shorted MIM capacitor with a wurtzite Al0.67Sc0.33N(0001) dielectric and Al(111) electrodes, 8 cation planes thick, ordered alloy with zigzag chains of the rarer cation, fcc Al strained to fit the film, abrupt single-domain model, with 2/3 N added for each outermost cation at its top interface, polarized toward the top interface
functional: LDA on r²SCAN+rVV10 geometries
remark: not checked against measurements; an electrode reconstructed; an electrode reconstructed in the reference capacitor
n-type Schottky barrier shift at the top interface with respect to the stoichiometric case: -0.15 eV

bare, unpassivated (100) TiN, surface Ti atom (bonded to 5 N, and to C of the adsorbate; level with the adsorbate-free surface's top heavy atom) beside intact adsorbed 1,3-dimethylimidazol-2-ylidene, 0.86 nm⁻² coverage
functional: PBEsol ΔSCF on r²SCAN+rVV10 geometries
remark: its lab check passed, but had no case like this; its calibration, in a metal, may not carry over; the hole is probably overscreened in this small cell
E_B(Ti 2p3/2) (E_F = 0, calibrated to one experimental line): 454.88 eV

amorphous InGaZnO4 of low density (4.75 g/cm³), O atom (bonded to 2 In and 2 Zn; 2.98 Å from the defect) at an O vacancy (charge 0; the missing O was bonded to 2 In, 1 Ga and 1 Zn; nearest metals Ga at 2.0 Å, Zn at 2.5 Å, In at 2.6 Å, In at 2.9 Å and Zn at 3.3 Å)
functional: LAK on r²SCAN geometries
remark: such values missed their lab check; a learned potential made the glass; the sign means little, as η is near 1
¹⁷O NMR quadrupolar coupling parameter C_Q: -2.44 MHz

the reaction O2* → 2 O* on Rh(111) precovered with 1.3 acac per nm², 1.57 nm² cell, acac: acetylacetonate
functional: optB88-vdW//rev-vdW-DF2
remark: the same calculation in rev-vdW-DF2 missed its lab check on clean surfaces' barriers
forward activation barrier from the adsorbed reactant: 0.04 eV
E_a of the reverse step, with the products adsorbed apart as the reference: 2.69 eV